Computed values

| compound | space group | system | method | remark | DOS within ~0.4 eV of E_F [states/eV per atom] |
|---|---|---|---|---|---|
| Ag-Au-Sn compound AgAu₂Sn | Cmc2₁ | - | SG4 | - | 0.370 |
| niobium molybdenum nitride (NbMo₃N₄) | P3m1 | W substituting for Nb (site 1 of 2), 25% W substitution | AM05 | - | 0.378 |
| hafnium titanium nitride (HfTi₅N₅) | C2/m | - | r2SCAN | - | 0.459 |
| Pd-In compound Pd₃In | Pm3̄m | Ag substituting for In, 1 out of 8 | HSE06 | - | 0.555 |
| Re-Al compound ReAl₁₂ | Im3̄ | In substituting for Al, 4.17% In substitution | r2SCAN | - | 0.253 |
| Hf2TaS5Te | P1 | Se substituting for S (site 2 of 5), 1 in 20 | r2SCAN+rVV10 | doubtful: the cells may differ in a second way, such as a distortion that only some of them made, so their differences needn't come from the stated change | 0.247 |
| calcium indium gallium nitride (Ca₂InGaN₂) | P4mm | Cd substituting for Ga, 1 out of 4 | vdW-DF-C09 | doubtful | 0.180 |
| InGaAsSb | P2/m | - | PBEsol | - | 0.210 |